Computed values

We ran GGA-PBEsol on V substituting for S in MgSO4 (I-4) (1 in 4) and found that its total spin moment ms of the cell is 1 μB and its largest local spin magnetic moment μ_spin is 0.204 μB.
We ran PBEsol+D3(BJ) on a chlorine dopant on an oxygen site (Cl_O) in potassium sulfite (K2SO3) (#164) (1-in-18 replacement) and found that its total spin moment ms of the cell is 1 μB and its largest local spin magnetic moment μ_spin is 0.323 μB.
When a neutral cesium self-interstitial (Cs_i) in CdYCsBr6 (#149) (27-atom simulation cell) is calculated with LDA, the total spin moment ms of the cell is 0.933 μB and the largest local spin magnetic moment μ_spin is 0.281 μB.
When the neutral barium vacancy (V_Ba) in MoZrBa2O6 (#139) (30-atom simulation cell) is calculated with HSE06 (remark: doubtful), the total spin moment ms of the cell is 0.000 μB and the largest local spin magnetic moment μ_spin is 1.558 μB.